Computed values

r2SCAN+U+V run on Co2F3 in R-3c, No. 167, element: Co finished: mean U by linear response in r2SCAN = 4.72 eV, mean V to the ligands by linear response in r2SCAN = 0.02 eV
r2SCAN+U+V run on Fe4B6O13 in I-42m, No. 121, element: Fe finished: mean U by linear response in r2SCAN = 6.36 eV, mean V to the ligands by linear response in r2SCAN = 0.97 eV
r2SCAN+U+V run on FeCr3S6 in P-1, No. 2, element: Fe finished: mean U by linear response in r2SCAN = 5.31 eV, mean V to the ligands by linear response in r2SCAN = 0.60 eV
r2SCAN+U+V run on VTcCl6 in P-31c, No. 163, element: V finished: mean U by linear response in r2SCAN = 5.53 eV, mean V to the ligands by linear response in r2SCAN = 0.53 eV
r2SCAN+U+V run on NiCoF6 in R-3, No. 148, element: Co finished: mean U by linear response in r2SCAN = 7.39 eV, mean V to the ligands by linear response in r2SCAN = 0.98 eV
r2SCAN+U+V run on alpha-manganese(II,III) oxide, element: Mn finished: mean U by linear response in r2SCAN = 6.32 eV, mean V to the ligands by linear response in r2SCAN = 0.92 eV
r2SCAN+U+V run on Fe5F14 in Cmmm, No. 65, element: Fe finished: mean U by linear response in r2SCAN = 5.18 eV, mean V to the ligands by linear response in r2SCAN = 1.35 eV
r2SCAN+U+V run on CsLiMn2As2 in P4/nmm, element: Mn finished: mean U by linear response in r2SCAN = 4.95 eV, mean V to the ligands by linear response in r2SCAN = 0.16 eV